Simulation summary

* BaCaTiO4 [I4mm], +1.6% biaxial strain in the (100) plane, other dimensions held: MACE-MPA-0 (machine-learned potential) E(ε) − E(0) 4.627 meV/atom, mean in-plane normal stress in the tension-positive convention 3.034 GPa
* TaWS2Te2 [Cm], +3% uniaxial strain along [010]: r2SCAN+D3(BJ) V/N 22.4 Å3/atom